| Formula | Symmetry | Case | Method | Result |
|---|---|---|---|---|
| NaV₃O₈ (sodium trivanadate) | #11 | neutral point defect Va(O) (site 6 of 8), 48-site supercell | RPBE | net spin moment of the cell 2 μB; largest spin moment on one atom 0.898 μB |
| rock-salt strontia(1 1 0) surface | #225 | 9.0 Å thin film | LDA | ionization potential 3.35 eV |
| ScNbC2 | R-3m | neutral C vacancy, under -0.5% of biaxial strain in the (0001) plane ({111} on the underlying cubic axes), 28-atom cell | rev-vdW-DF2 | density of states within about 0.4 eV of the Fermi level 0.241 states/eV per atom |
| anhydrite-type NaO₄Cl(0 0 1) surface | - | 10.7 Å thin film | PW91 | calculated smallest direct gap 6.122 eV |